Task: estimate the DFT (PBEsol) result for Al₄InN₅ (Immm, No. 71).
Answer: ρ_calc 5.268 g cm⁻³, nearest-neighbor distance averaged over all atoms 2.024 Å, cell length a 2.940 Å, cell length b 4.222 Å, unit-cell parameter c 14.87 Å and mean bond length between the Al site and its 6 nearest neighbours 2.074 Å